crystal, symmetry, case, theory, result
hexagonal TaN, "P-62m, #189", "fluorine trapped by the tantalum vacancy, lowest-energy Ta site, F coordinated by 3 Ta and 6 N", r²SCAN, d_min(F-Ta) 2.06 Å; d_min(F-N) 2.35 Å; distance from F to the nearest ideal Ta lattice site (vacant) 1.83 Å
cubic TaC, "Fm-3m, #225", "fluorine trapped by the tantalum vacancy, F with 5 Ta and 7 C neighbors, host C shifted to off-lattice positions", r²SCAN, d_min(F-Ta) 2.38 Å; d_min(F-C) 2.95 Å; distance from F to the nearest ideal C lattice site (vacant) 0.08 Å; F displacement from the center of the nearest Ta vacancy 2.3 Å